Computed values

Rb6IF12 (R-3, no. 148) by r2SCAN => depth of the other spin channel's band edge below the valence band maximum 0.42 eV, absolute difference between majority- and minority-spin CBM energies 4.02 eV
RhIrPt6 (P4/mmm, no. 123) by r2SCAN => ε2^inter(3 eV) 12, ε2^inter(5 eV) 4.2